First-principles data

crystal	space group	system	theory	typical spacing from one hafnium atom to the closest other hafnium atom [angstrom]	typical interatomic distance from hafnium to the closest aluminum atom [angstrom]	typical spacing from one aluminum atom to the closest other aluminum atom [angstrom]
Al3Hf	I4/mmm	randomly placed Al vacancies, D022 structure, 6.2 per 100 lattice sites, or 8% of the Al sites	GGA-PBEsol	3.88	2.76	2.75